Computed values

MgRhP [No. 14], gap: HSE06 / r2SCAN+rVV10, with independent particles / layer thickness d (OD = 3, λ = 193 nm) 60 nm / film refractive index at 193 nm 1.81 / thin-film extinction coefficient (k) at λ = 193 nm 1.79
Ag2SnTe2Se [No. 36], gap: HSE06 / r2SCAN with the gap of HSE06, with independent particles / layer thickness d (OD = 3, λ = 193 nm) 58 nm / film refractive index at 193 nm 1.75 / thin-film extinction coefficient (k) at λ = 193 nm 1.84
Nd2Rh3Pb5 [No. 36], gap: HSE06 / r2SCAN, with independent particles / layer thickness d (OD = 3, λ = 193 nm) 50 nm / film refractive index at 193 nm 1.12 / thin-film extinction coefficient (k) at λ = 193 nm 2.22
pyroxene-type BiGaO3, gap: HSE06 / r2SCAN with the gap of HSE06, with independent particles / layer thickness d (OD = 3, λ = 193 nm) 79 nm / film refractive index at 193 nm 2.59 / thin-film extinction coefficient (k) at λ = 193 nm 1.30
Li4Ba3Bi4 [No. 71], gap: HSE06 / r2SCAN, with independent particles / layer thickness d (OD = 3, λ = 193 nm) 68 nm / film refractive index at 193 nm 1.05 / thin-film extinction coefficient (k) at λ = 193 nm 1.66
chalcopyrite zinc tin arsenide, gap: own / r2SCAN+rVV10, with independent particles / layer thickness d (OD = 3, λ = 193 nm) 47 nm / film refractive index at 193 nm 1.29 / thin-film extinction coefficient (k) at λ = 193 nm 2.36
Sr3CaSi8 [R32], gap: HSE06 / r2SCAN, with independent particles / layer thickness d (OD = 3, λ = 193 nm) 53 nm / film refractive index at 193 nm 0.96 / thin-film extinction coefficient (k) at λ = 193 nm 2.15
Cd4Te3S [No. 31], gap: HSE06 / r2SCAN+rVV10 with the gap of HSE06, with independent particles / layer thickness d (OD = 3, λ = 193 nm) 49 nm / film refractive index at 193 nm 2.02 / thin-film extinction coefficient (k) at λ = 193 nm 2.14
InS [P63/mmc], gap: HSE06 / r2SCAN+rVV10 with the gap of HSE06, with independent particles / layer thickness d (OD = 3, λ = 193 nm) 55 nm / film refractive index at 193 nm 1.68 / thin-film extinction coefficient (k) at λ = 193 nm 1.95
PaSc3Ru3 [No. 160], gap: HSE06 / r2SCAN, with independent particles / layer thickness d (OD = 3, λ = 193 nm) 44 nm / film refractive index at 193 nm 1.33 / thin-film extinction coefficient (k) at λ = 193 nm 2.49
MnIr2Al4 [No. 166], gap: HSE06 / r2SCAN, with independent particles / layer thickness d (OD = 3, λ = 193 nm) 58 nm / film refractive index at 193 nm 2.14 / thin-film extinction coefficient (k) at λ = 193 nm 1.81
Sc2Rh5ZnB2 [P4/mbm], gap: HSE06 / r2SCAN+rVV10, with independent particles / layer thickness d (OD = 3, λ = 193 nm) 49 nm / film refractive index at 193 nm 1.56 / thin-film extinction coefficient (k) at λ = 193 nm 2.19
HfBi [No. 63], gap: HSE06 / r2SCAN, with independent particles / layer thickness d (OD = 3, λ = 193 nm) 40 nm / film refractive index at 193 nm 1.47 / thin-film extinction coefficient (k) at λ = 193 nm 2.68
CaTl2Bi [P4/mmm], gap: HSE06 / r2SCAN+rVV10, with independent particles / layer thickness d (OD = 3, λ = 193 nm) 60 nm / film refractive index at 193 nm 0.75 / thin-film extinction coefficient (k) at λ = 193 nm 1.91
RuSbO4 [I41md], gap: own / r2SCAN, with independent particles / layer thickness d (OD = 3, λ = 193 nm) 84 nm / film refractive index at 193 nm 2.46 / thin-film extinction coefficient (k) at λ = 193 nm 1.23
Zr2Pd2In [No. 127], gap: HSE06 / r2SCAN, with independent particles / layer thickness d (OD = 3, λ = 193 nm) 47 nm / film refractive index at 193 nm 1.29 / thin-film extinction coefficient (k) at λ = 193 nm 2.36
SmRu2Si2 [I4/mmm], gap: HSE06 / r2SCAN, with independent particles / layer thickness d (OD = 3, λ = 193 nm) 65 nm / film refractive index at 193 nm 2.26 / thin-film extinction coefficient (k) at λ = 193 nm 1.60
PtSbS [P213], gap: HSE06 / r2SCAN, with independent particles / layer thickness d (OD = 3, λ = 193 nm) 52 nm / film refractive index at 193 nm 1.93 / thin-film extinction coefficient (k) at λ = 193 nm 2.04
Ruddlesden-Popper strontium orthotitanate [No. 139], gap: HSE06 / r2SCAN with the gap of HSE06, with independent particles / layer thickness d (OD = 3, λ = 193 nm) 128 nm / film refractive index at 193 nm 2.09 / thin-film extinction coefficient (k) at λ = 193 nm 0.82
YPt4 [Imma], gap: HSE06 / r2SCAN, with independent particles / layer thickness d (OD = 3, λ = 193 nm) 52 nm / film refractive index at 193 nm 1.58 / thin-film extinction coefficient (k) at λ = 193 nm 2.08
stannite copper cadmium germanium selenide [No. 121], gap: HSE06 / r2SCAN+rVV10 with the gap of HSE06, with independent particles / layer thickness d (OD = 3, λ = 193 nm) 59 nm / film refractive index at 193 nm 2.24 / thin-film extinction coefficient (k) at λ = 193 nm 1.76
YHf2Ru3 [No. 123], gap: HSE06 / PBEsol, with independent particles / layer thickness d (OD = 3, λ = 193 nm) 37 nm / film refractive index at 193 nm 1.88 / thin-film extinction coefficient (k) at λ = 193 nm 2.82